Simulation summary

Within HSE06, orthorhombic Na3AgCu2O6 (Pmmm, #47) is found to have a calculated band gap of 1.9 eV. tetragonal Hf(AsO4)Cl (P4/nmm, #129) (start: r²SCAN) was studied in GW (G₀W₀@r2SCAN), where its calculated band gap equals 7.2 eV. rhombohedral TlTaN2 (R-3m, #166) was studied in HSE06+D3, where its calculated band gap equals 0.5 eV. Within HSE06, monoclinic Cs2LiAg3Cl6 (C2, #5) is found to have a calculated band gap of 3.9 eV. Ag2GaBS4 (I-4) was studied in HSE06, where its calculated band gap equals 2.8 eV. Within r2SCAN, hexagonal Zr2Fe3Be (P63/mmc, #194) is found to have a calculated band gap of 0.0 eV. SnNbSe2 (P-6m2) was studied in r2SCAN, where its calculated band gap equals 0.0 eV. cubic MgNiTe (F-43m, #216) was studied in r2SCAN, where its calculated band gap equals 0.0 eV.